Formula, Symmetry, Case, Theory, Remark, Result
VCoSi, "F-43m, cubic", +3% axial strain in the [001] direction, PBE, -, density 5.692 g/cm³; mean distance to the nearest neighbour 2.356 Å; shortest distance from Co to its first shell of neighbours 2.356 Å; longest distance from Co to its first shell of neighbours 2.356 Å; mean transverse strain -0.836 %
SnGeS2, -, sheet, RPBE, doubtful: it relaxed to a cell whose proportions differ from the given one's by over 8%, electron affinity 3.64 eV
cubic barium dichloride, "Fm-3m, cubic", +1.5% axial strain in the [001] direction, PBEsol, without LO-TO splitting, highest zone-center phonon frequency 165 cm⁻¹
Cs2RbTaO8, "I-42m, tetragonal", +1% equibiaxial strain in (001), LDA, -, mean electron effective mass 1.17 electron masses
ordered In0.75Ga0.25Se0.5S0.5, "P3m1, trigonal", -, rev-vdW-DF2, -, volume 27.4 Å³ per atom
ScNO4, "I41/amd, tetragonal", -, MACE-MPA-0 (machine-learned potential), -, elastic constant C11 94.08 GPa; elastic constant C12 54.13 GPa; elastic constant C13 97.02 GPa; elastic constant C33 410.5 GPa; elastic constant C44 -9.23 GPa
FePtNi2, "Pmma, orthorhombic", -, r²SCAN+rVV10, doubtful: it includes the strain energy of another functional's geometry, formation energy -0.21 eV per atom
cubic Laves phase LuAl2, "Fd-3m, cubic", "under biaxial strain of +1.5% in the (001) plane, other dimensions fixed", revPBE, -, density of states within about 0.2 eV of the Fermi level 0.578 states/eV per atom